[r2SCAN meta-GGA] Zn2MoTc2N6 in P1: net magnetic moment = 0.0 μB per atom
[r2SCAN meta-GGA] Mg₂O in P3̄m1, no. 164: net magnetic moment = 0.0 μB per atom
[r2SCAN meta-GGA] Ag3SnF8 in C222 (remark: the magnetic order is undecided): net magnetic moment = 0.1 μB per atom
[r2SCAN meta-GGA] Fe₈Ge in I4/mmm, no. 139: net magnetic moment = 2.4 μB per atom
[r2SCAN meta-GGA] Sr2NiO4 in I4/mmm (remark: the magnetic order is undecided): net magnetic moment = 0.1 μB per atom
[r2SCAN meta-GGA] Ca6Cu5PS7 in P63/mmc: net magnetic moment = 0.0 μB per atom
[r2SCAN+rVV10] CTeO₅ in P4/nmm, no. 129: net magnetic moment = 0.0 μB per atom
[r2SCAN+U] Ag₃NiNbO₅ in P1, no. 1: net magnetic moment = 0.0 μB per atom
[r2SCAN meta-GGA] Au4MoO4 in P21/c: net magnetic moment = 0.0 μB per atom
[r2SCAN+rVV10] Zr₃Se₅ in R3̄m, no. 166: net magnetic moment = 0.0 μB per atom
[HSE06 hybrid DFT] BiPaNpO₆ in P3m1, no. 156 (remark: the magnetic order is undecided): net magnetic moment = 0.3 μB per atom
[r2SCAN+rVV10] ZrSeF₂ in I4/mmm, no. 139: net magnetic moment = 0.0 μB per atom